First-principles data

Q: What does PBE give for a freestanding sheet of HfTe2 (remark: doubtful: differences from other cells or methods may come from unequal k-meshes, smearings or other settings)?
A: The in-plane ⟨Y_2D⟩ is 43.49 N/m.

Q: What does MACE-MPA-0 (machine-learned potential) give for AlBP2 [No. 115]?
A: The average volume per atom is 15.8 Å³/atom.

Task: estimate the PBEsol result for a (10-10)-oriented surface of hcp Al (9.8 Å thick).
Answer: electron work function 4.06 eV
In experiments on Al (Fm-3m), the work function is 4.1 eV (metal in Al-SiO2-Si contact).

Task: estimate the r2SCAN result for substitutional scandium on the zirconium site in Zr3CN [No. 148] (on 1 of 18 sublattice sites).
Answer: DOS near E_F (about ±0.4 eV) 0.584 states/eV per atom

Task: estimate the r2SCAN result for the (110) surface of Ni2MgSn [Fm-3m] (6.5 Å film).
Answer: theoretical bandgap 0.00 eV

Task: estimate the PBEsol result for GeSi3 [No. 156].
Answer: cell parameter a 3.865 Å and cell parameter along the c axis 25.50 Å

Task: estimate the SevenNet-l3i5 (machine-learned potential) result for MgCd2O3 [Cm].
Answer: average volume per atom 15.3 Å³/atom

Q: What does vdW-DF-C09 give for a neutral Sb vacancy (site 2 of 2) in a sheet of GeSb2Se4 (28-atom cell) (remark: doubtful)?
A: The electron work function is 5.85 eV.

Task: estimate the mBJ result for Al5YN6 [No. 10].
Answer: electron effective mass 0.53 m0

Q: What does r2SCAN give for SnGe2N4 [No. 11]?
A: The static dielectric constant κ is 11.2.

Task: estimate the LDA result for a sheet of Ge2MnTe4 [R3m] (1 layer).
Answer: net magnetization 0.42 μ_B/atom

Task: estimate the vdW-DF result for a (0001)-oriented film of In3Ni2 (slab thickness of about 10 Å).
Answer: electron work function 4.02 eV

Q: What does PBE give for HgY [No. 221]?
A: The cell parameter a is 3.726 Å, the density ρ is 9.292 g/cm³, the average nearest-neighbor distance is 3.227 Å and the average distance between Hg and its 8 nearest neighbours is 3.227 Å.
Experimentally, HgY (Pm-3m) has a = 3.677 Å (CsCl type).

Q: What does r2SCAN give for CdY2P2Br2 [No. 160]?
A: The ΔE_f is -1.38 eV/atom.

Q: What does PBEsol give for the (100) surface of Sc2In2AlN5 [C2/m] (13.7 Å film)?
A: The surface energy per unit area is 2.63 J/m².

Q: What does r2SCAN give for a (010)-oriented surface of AlIn2AsSb2 [No. 44] (6.6 Å thick)?
A: The theoretical bandgap is 0.52 eV.